DFT results

a free-standing (001) film of 6 cation layers cut from monoclinic (P21/c) HfO2 (with 2 × (O replaced by NH) on each face per 26 Å² cell) was studied in one-shot HSE06 on r²SCAN+rVV10 orbitals and geometries (remark: this method missed its lab check; sensitive to the arrangement of H; the k-mesh can miss a band edge), where its ionisation energy (from the bulk band edge, mean of both faces) equals 6.57 eV.